crystal, symmetry, method, result
FeCoPt₂, Cm, SevenNet-l3i5 (machine-learned potential), lowest optical phonon frequency at Γ (imaginary shown as negative) 69.30 1/cm
Hf4CN3, P4/mmm, HSE12s, computed band gap E_g 0.00 eV